{"formula": "CaAu2SnS4", "sg": "I222, orthorhombic", "xc": "HSE06 hybrid DFT", "calculated layer band gap [eV]": 3.47}
{"formula": "Mg2Ga2Se4S", "sg": "P-3m1, trigonal", "xc": "r2SCAN+rVV10", "calculated layer band gap [eV]": 1.38}
{"formula": "CuC2S2O6F6", "sg": "P-1, triclinic", "xc": "HSE06 hybrid DFT", "calculated layer band gap [eV]": 4.10}
{"formula": "ScSe2", "sg": "P-1, triclinic", "xc": "HSE06 hybrid DFT", "calculated layer band gap [eV]": 2.59}
{"formula": "CmBr4", "sg": "P-1", "xc": "HSE06 hybrid DFT", "calculated layer band gap [eV]": 3.32}
{"formula": "Y4TeS2", "sg": "R-3m, rhombohedral", "xc": "r2SCAN+rVV10", "calculated layer band gap [eV]": 0.00}
{"formula": "HfTeSe", "sg": "P3m1", "xc": "r2SCAN+rVV10", "calculated layer band gap [eV]": 0.20, "calculated layer least direct gap [eV]": 0.97, "calculated layer band gap with spin-orbit coupling [eV]": 0.00}
{"formula": "WSe2", "sg": "P63/mmc, hexagonal", "xc": "HSE06 hybrid DFT", "calculated layer band gap [eV]": 2.03}
{"formula": "TaWTeSe3", "sg": "Pm, monoclinic", "xc": "HSE06 hybrid DFT", "calculated layer band gap [eV]": 0.62}
{"formula": "NbSe2Br2", "sg": "C2/m, monoclinic", "xc": "HSE06 hybrid DFT", "calculated layer band gap [eV]": 2.09}
{"formula": "Mg5O4(OH)2", "sg": "P-3m1, trigonal", "xc": "r2SCAN+rVV10", "calculated layer band gap [eV]": 3.25}
{"formula": "Ce(SO4)2·4H2O", "sg": "Fddd, orthorhombic", "xc": "HSE06 hybrid DFT", "calculated layer band gap [eV]": 2.58}
{"formula": "Pb2Pt3O8", "sg": "C2/m", "xc": "HSE06 hybrid DFT", "calculated layer band gap [eV]": 3.23}
{"formula": "C7H8MnN4O3", "sg": "P-1, triclinic", "xc": "HSE06 hybrid DFT", "calculated layer band gap [eV]": 3.41}
{"formula": "HfTeS4", "sg": "C2/m, monoclinic", "xc": "HSE06 hybrid DFT", "calculated layer band gap [eV]": 1.78}
{"formula": "CaAu2F12", "sg": "C2, monoclinic", "xc": "HSE06 hybrid DFT", "calculated layer band gap [eV]": 4.43}